We ran RPBE//rev-vdW-DF2 on the reaction SiH2Cl2* → SiHCl2* + H* on Si-terminated C54-TiSi2(111) precovered with 10.3 Cl per nm² (1.36 nm² cell) (remark: the layer has a lower arrangement that the search missed; the surface itself rearranges; counts from the reactant's rearranged layer; the top may be too high, as its layer is in a higher form than the reactant's; may include a further rebuilding of the surface) and found that its transition-state energy relative to the gas-phase reactant is 2.55 eV. We ran optB88-vdW//rev-vdW-DF2 on the reaction Rh(cod)(Cp)* → Rh(cyclo[CCHCHCHCH])(cod)* + H* on Rh(111) precovered with 5.1 H per nm² (1.57 nm² cell, cod: 1,5-cyclooctadiene) (remark: the same calculation in rev-vdW-DF2 missed its lab check on clean surfaces' barriers; the barrier may be too high, as the path starts above the reactants' lowest state; any barrier to entering the layer is left out) and found that its transition-state energy relative to the gas-phase reactant is -1.06 eV. When the reaction Ru(PhEt)(chd)* → Ru(chd)* + PhEt* on Ru(0001) precovered with 10.1 H per nm² (1.59 nm² cell, PhEt: ethylbenzene, chd: 1,3-cyclohexadiene) is calculated with rev-vdW-DF2 (remark: this method missed its lab check on clean surfaces' barriers; the search may have missed a lower arrangement of the layer; the path may rise further; any barrier to entering the layer is left out; only an estimate, as no saddle converged), the transition-state energy relative to the gas-phase reactant is -0.22 eV. We ran r²SCAN+rVV10//rev-vdW-DF2 on the dissociation step O2(a) → 2 O(a) over Ir(111) with an adlayer of 2.9 CH2CHCH2 per nm² (slab cell with a surface area of 1.03 nm²) (remark: the same calculation in rev-vdW-DF2 missed its lab check on clean surfaces' barriers; any barrier to entering the layer is left out) and found that its transition-state energy relative to the gas-phase reactant is -1.67 eV. When the reaction Mo((CH3)3CN)2(N(CH3)2)2* → Mo((CH3)3CN)(N(CH3)2)2* + (CH3)3CN* on Mo(110) precovered with 3.4 C2H5 per nm² (slab cell with a surface area of 1.75 nm²) is calculated with rev-vdW-DF2 (remark: this method missed its lab check on clean surfaces' barriers), the transition-state energy relative to the gas-phase reactant is -1.61 eV and the ΔE_a,app (covered − clean), with gas-phase reference states is 2.61 eV. We ran RPBE//rev-vdW-DF2 on the Cl-elimination step SiCl3N(C(CH3)(NCH3))(CH3)(ad) → SiCl2N(C(CH3)(NCH3))(CH3)(ad) + Cl(ad) on the Co/Si termination of CoSi(100) (remark: DFT didn't follow the whole path) and found that its transition-state energy relative to the gas-phase reactant is 1.00 eV.